{"compound": "MnVF6", "space_group": "P-1", "method": "r2SCAN+U", "energy above hull [meV/atom]": 0.0, "density [g/cm³]": 3.46}
{"compound": "Nb2VB6", "space_group": "P6/mmm", "method": "r2SCAN", "mean Bader charge (Nb) [e]": 1.44, "mean Bader charge (V) [e]": 1.28, "mean Bader charge (B) [e]": -0.69}
{"compound": "C16H13BrO", "space_group": "P-1, no. 2", "method": "HSE06", "computed least direct gap [eV]": 3.31, "computed band gap with spin-orbit coupling [eV]": 3.24}
{"compound": "Mg4RhPd2", "space_group": "Cmmm, no. 65", "method": "r2SCAN", "states at the Fermi level [per eV per atom]": 0.34}